According to r²SCAN+U, monoclinic Cu<sub>2</sub>NiSiO<sub>5</sub> (C2/m) (remark: the magnetic order is undecided) has a maximum local magnetic moment of 1.65 μB, a μ<sub>0M</sub> of 0.00 T and an E(lowest non-FM order) − E(FM) of -16 meV per magnetic atom.

At the r²SCAN+DMFT at 600 K, paramagnetic level, perovskite HoVO<sub>3</sub> (double counting: following, kelvin: 600) (remark: 4f moments left out) shows a largest long-lived local moment along one axis in paramagnetic DMFT of 1.91 μB.

According to r²SCAN+U, orthorhombic LaMoO<sub>3</sub> (Pnma) has a mass per unit volume of 6.98 g/cc and a formation energy ΔE<sub>cp</sub> relative to the most competing phases of -72 meV/atom.

According to HSE06, tetragonal Mg<sub>2</sub>Cd<sub>3</sub>TeS<sub>4</sub> (I-4m2) has a calculated minimum direct energy gap of 1.87 eV and a calculated E<sub>gap</sub> with SO coupling of 1.63 eV.